First-principles data

Sr2HfZrO6 (space group I4/m), (100) surface, 11.5 Å film by r2SCAN -> electron affinity (EA) 1.76 eV
TiVP2S6 (space group C2), sheet, 1 layer by PBE+D3(BJ) (remark: doubtful) -> total magnetic moment per atom 0.10 Bohr magnetons per atom
Bi₂SSe₂ (space group R3̄m), 2D sheet, 1L nanosheet by LDA -> computed lowest direct bandgap 1.199 eV
ZrMgSb₂ (space group R3̄m) by PBE -> density of states within about 0.2 eV of the Fermi energy 0.346 states/eV per atom, average electron speed at the Fermi level 5.430 10⁵ m/s
Ga₂InPAs₂ (space group I4̄m2), (100) surface, 8.1-Å-thick slab by PBE -> electron affinity (EA) 3.99 eV
NaScNCl (space group R3m), neutral Sc-on-Na antisite, 52-atom cell by r2SCAN -> computed largest eigenvalue gap in the neighborhood of the Fermi level 3.144 eV, computed E_LUMO − E_HOMO 0.468 eV
VZrHfSe₆, 2D sheet by LDA (remark: doubtful: it includes the strain energy of another functional's geometry) -> formation enthalpy -1.04 eV per atom
W₂VTiN₂ (space group Imm2) by PET-OMAD-S (machine-learned potential) (remark: without LO-TO splitting) -> highest optical phonon frequency at Γ 675 cm⁻¹